Simulation summary

| Compound | Case | Theory | Remark | Ag 3d5/2 binding energy (referenced to the Fermi level, calibrated to one measured line) [eV] | Ag 3d5/2 BE shift from the substrate signal [eV] | Initial-state part of BE(Ag 3d5/2) − BE(substrate Ag 3d5/2) [eV] | Final-state contribution to the Ag 3d5/2 core-level shift relative to the substrate peak [eV] |
|---|---|---|---|---|---|---|---|
| bare Ag(111) | surface Ag atom (bonded to 9 Ag, and to Cl of the adsorbate; level with the adsorbate-free surface's top heavy atom; one of 3 alike) beside the adsorbed product of the step TiCl4 → TiCl3* + Cl*, coverage 0.87 per nm² | r2SCAN ΔSCF on r2SCAN+rVV10 geometries | its lab check passed, but had no case like this; the product may have lower forms | 368.09 | -0.22 | -0.38 | 0.16 |